diamond cubic Si (Fd-3m), Bi on Si's site, charge +1 / DFT-r2SCAN (remark: such values missed their lab check; one k-point can split like atoms by about 0.3 eV; the frozen core may make Si's shifts 10 to 20% too large) / initial-state Si 2p binding-energy shift from the perfect crystal (mean over 4 atoms 2.6 Å from the defect's centre) 0.60 eV / initial-state Si 2p binding-energy shift from the perfect crystal (mean over 11 atoms 3.9 Å from the defect's centre) 0.31 eV